First-principles data

At the DD-r2SCAN level, O-site Te (Te(O)) in monoclinic hafnia (space group P21/c) (energetically preferred configuration in each charge state) (remark: the supercell may bias an open shell's anisotropy; not checked against measurements) shows a change in formation energy per unit tensile biaxial strain in the (001) plane for charge state -1 with the Fermi level at the valence band maximum of -495 meV/% and a linear coefficient of E_f(ε) for uniaxial stress in the [100] direction, ε > 0 in tension, charge state -1, εF at the VBM of -143 meV/%.
At the r²SCAN level, an O atom (bonded to 2 In, 1 Ga and 1 Zn; 2.85 Å from the defect) (the higher in shift of 2 such) at an O vacancy holding one H (charge -1; as H on metal; the missing O was bonded to 3 In; nearest metals In at 1.8 Å, In at 1.9 Å, In at 2.1 Å, Ga at 3.5 Å and In at 3.7 Å) in amorphous In-Ga-Zn oxide (In:Ga:Zn = 3:1:1) (remark: not checked against measurements; a learned potential made the glass; it may ionize in a larger cell; metals trap two of the electrons, and in HSE06 such forms are almost never as stable as charge +1; without the cell's charged background, about 0.2 eV higher per unit of positive charge; with the core hole its sign may differ) shows a ΔEB(O 1s, initial state) with respect to the pristine-film O average of 0.19 eV and an initial-state O 1s core-level binding energy shift relative to the same atom in the defect-free structure of -0.05 eV.
At the r2SCAN+rVV10 level, the reaction C11H19O2* + H* → Hthd at a full inhibitor layer of 2,2,6,6-tetramethyl-3,5-heptanedione (enol) (bound by Hthd + OH* → C11H19O2* + H2O; 1.4 per nm²) on amorphous SiO2 with 4.1 OH per nm² (1.45 nm² cell) (remark: one patch of a glass that a learned potential made; the reference surface relaxed to a lower form; the slab has a lower form) shows a newly formed O-Si bond length in the product of 1.70 Å.
At the r2SCAN+rVV10 level, initially bare Ge(100), with buckled dimers (p(2×2)), after adsorbing 6.3 H per nm² (1.28 nm² cell) (remark: from a provisional projection) shows a mean ICOHP in the starting surface of the germanium–germanium back bonds that remain intact, surface Ge subsequently bonded to 1 added H of -4.86 eV and a post-modification mean ICOHP of surviving Ge-Ge back bonds at surface Ge bonded to 1 added H of -5.08 eV.
At the r2SCAN+rVV10 level, a freestanding (001)-oriented ZrO2 thin film 2 cation layers thick, cut from the ferroelectric orthorhombic Pca2_1 phase (polar axis ∥ c, 1×2 cell (53 Å²), 1 O²⁻ per cell adsorbed on the (+) face and as many removed from the (−) face, signs from as-cut P) (remark: not checked against measurements; the film left that phase as it relaxed, and what it became depends on the search) shows an effective coordination number (ECoN) of cation layer 1 from the positive polar face of 4.8 and an effective coordination number (ECoN) of cation layer 2 from the positive polar face of 4.7.
At the r²SCAN level, a Ga atom (bonded to 5 O; 2.44 Å from the defect) at interstitial H (charge +1; as a hydroxyl; nearest metals Ga at 2.4 Å, Zn at 2.5 Å, Zn at 2.6 Å, In at 2.9 Å and Zn at 2.9 Å) in amorphous InGaZnO4 generated with a cooling rate of 270 K/ps (remark: not checked against measurements; a learned potential made the glass; includes a lasting rearrangement of the glass; without the cell's charged background, about 0.2 eV higher per unit of positive charge; with the core hole its sign may differ) shows a ΔEB(Ga 1s, initial state) with respect to the pristine-film Ga average of -0.08 eV and an initial-state Ga 1s core-level binding energy shift relative to the same atom in the defect-free structure of -0.04 eV.
According to PBE0-D3(BJ)//ωB97X-D3(BJ), the gas-phase dissociative ionization e⁻ + Si(OH)2(OEt) → Si(OH)(OEt)⁺ + OH + 2 e⁻ (remark: not checked against measurements) has a thermochemical threshold at 0 K of 11.92 eV.
According to r²SCAN, migration of the S interstitial in nickel monosilicide (space group Pnma) (resting state: S_Ni + kicked-out Ni, values at the highest TS for 3D diffusion, S coordination: 3 Ni + 3 Si, off-lattice host Ni) has a closest S-Ni contact of 2.08 Å, a closest S-Si contact of 2.13 Å, an off-centre distance of sulfur from the closest ideal nickel site (vacated) of 1.06 Å and a site-to-site distance d for the S jump of 2.09 Å.